DFT results

crystal  space group  system  method  result
In2Al2SbAs3  Cm  -  DFT-HSE06  computed smallest direct gap 1.045 eV; hole mass (harmonic mean over directions) 0.165 m_e
LiO2Cl  C2/c  -  DFT-HSE06  computed smallest direct gap 4.192 eV
Al6As5Sb  P3m1  -  WC  computed smallest direct gap 0.716 eV
CaSc2ZrO6  R3  at 7.5 GPa  HSE03  computed smallest direct gap 6.015 eV